freestanding anatase-phase (I41/amd) TiO₂ nanosheet with (101) faces and 6 cation layers, 2×1 cell, bare, doped with 1 Be for Ti and 1 O vacancy per 39 Å² cell, dopants in the middle layers by r2SCAN on r2SCAN+rVV10 geometries (remark: not checked against measurements) -> solution energy (taking up wurtzite BeO and giving off rutile TiO2) 2.289 eV per Be, magnitude of the dopant-induced change in the vacuum potential step across the slab 0.19 eV